DFT results

With DFT-r2SCAN, we obtain for Ta₃AlCN₃ [Pmm2] a DOS near EF (about ±0.4 eV) of 0.270 states/eV per atom.
With PBE+D3(BJ), we obtain for a (001)-oriented B1 calcia surface (14.3 Å slab) an E_surf of 1.12 J/m^2. Measurements on CaO (Fm-3m) find a mean surface energy of 1.31 J/m² (296 K, total surface energy, heat of solution).
With DFT-PBEsol, we obtain for the (110) surface of SnPtS4 [Imma] (7.6 Å film) a mean nearest-neighbor separation of 2.361 angstrom, a geometric slab thickness excluding atomic radii of 5.800 angstrom and a smallest interatomic separation of 2.280 angstrom.
Calculations on a (110)-oriented Fe₂CoNi surface [Pmmm] (6.1 Å slab) with DFT-PBEsol yield a magnetic moment per atom of 1.91 μ_B/atom.
With mBJ, we obtain for Hf at the Sc position in scandium orthoaluminate perovskite [Pnma] (25% Hf doping) a largest on-site spin moment of 0.395 μB.
Calculations on the (010) surface of RhCo [Amm2] (5.5 Å film) with DFT-r2SCAN yield a N(EF) of 1.008 states/eV per atom, a spin polarization around the Fermi energy of -49.34 % and a largest on-site spin moment of 2.181 μB.
Calculations on TiVO₄ [Pnc2] with AM05 (remark: doubtful: it includes the strain energy of another functional's geometry) yield a ΔHf of -2.64 eV per atom.
Calculations on a free-standing 2D crystal of α-platinum(IV) oxide [P3̄m1] (N = 3 layers) with PBE+D3(BJ) yield a CBM depth below vacuum of 5.51 eV.
With PBE0@PBE, we obtain for scheelite-type hafnium germanate a computed largest spacing between adjacent energy levels near the Fermi level of 6.747 eV and a computed HOMO-LUMO gap of 6.747 eV.
Calculations on a (112̄0)-oriented Zn₂STe surface [R3m] (8.1 Å slab) with DFT-PBEsol yield a CBM depth below vacuum of 3.62 eV.
With DFT-PBE, we obtain for Sb at the Se position (site 3 of 4) in WMoSe₂Te₂ [Pm] (12.5% Sb doping) a DOS near EF (about ±0.4 eV) of 0.314 states/eV per atom.
Calculations on In₂Ga₆As₆BiP [Imm2] with DFT-PBEsol yield an average distance between P and its 4 nearest neighbours of 2.457 angstrom.